First-principles data

Formula  Space group  Theory  Result
Ba(AsF6)2  P1  r2SCAN+rVV10  electron mass 14° off the a-axis 0.95 m0; electron effective mass along an axis tilted 30 degrees from [111] 0.97 m0; electron effective mass along an axis tilted 12 degrees from [11−1] 1.0 m0
C16H11ClN2OS2  P-1  r2SCAN+rVV10  average QTAIM charge of C 0.09 e; average QTAIM charge of H 0.08 e; average QTAIM charge of O -1.17 e; average QTAIM charge of N -0.69 e; average QTAIM charge of S 0.28 e; average QTAIM charge of Cl -0.27 e
Sc(SH)S  Cmc21  HSE  theoretical energy gap 2.3 eV
ClO2 (chlorine dioxide)  Pbca  r2SCAN+rVV10  me* 6.80 m0
MgCdZn2Se4 (magnesium cadmium zinc selenide)  I-42m  r2SCAN+rVV10  electric field gradient (EFG) Vzz at magnesium nuclei -0.60 ×10²¹ V/m²; quadrupole asymmetry parameter for magnesium 0.00; magnitude of CQ(Mg) 2.89 MHz; highest Mg NQR frequency 0.867 MHz; electric field gradient (EFG) Vzz at cadmium nuclei -2.00 ×10²¹ V/m²; quadrupole asymmetry parameter for cadmium 0.00
SrPd6SiAs3  P-6m2  r²SCAN  spectral extent of optical hyperbolicity 0.00 eV; interband ε2 averaged over 800–2500 nm 44
YPuO2Te  I4mm  HSE  theoretical energy gap 1.9 eV
PuVF6 (plutonium vanadium fluoride)  C2/m  r2SCAN+U  volume per atom 18 Å³/atom
Cs2Rh2NpS6  C2/m  r2SCAN+rVV10  b-axis electron effective mass 1.7 m0; electron effective mass along an axis tilted 8 degrees from [10−1] 2.3 m0; electron effective mass along an axis tilted 9 degrees from [101] 5.4 m0
BaGeB2Se6  P1  r²SCAN  elastic stiffness constant C44 18.3 GPa; elastic stiffness constant C55 30.1 GPa; elastic stiffness constant C66 12.4 GPa; elastic stiffness constant C14 0.2 GPa; elastic stiffness constant C15 0.6 GPa; elastic stiffness constant C16 -2.5 GPa
Ba2BN2F  Pnma  r²SCAN  b-axis electron effective mass 0.56 m0; electron effective mass along the c axis 1.2 m0; electron effective mass along the a axis 1.4 m0
ordered Sr0.5Ca0.5Au2  Immm  r²SCAN  ε1 at 633 nm -3.2; imaginary dielectric function ε2(633 nm) 13